Calculated properties

According to r²SCAN, ZrCo2SiC (space group Cmcm) has a lead of parallel spins over the best other order of -24 meV per magnetic atom.
According to r²SCAN, NpCdSn2 (space group P4/mmm) has a lead of parallel spins over the best other order of -85 meV per magnetic atom.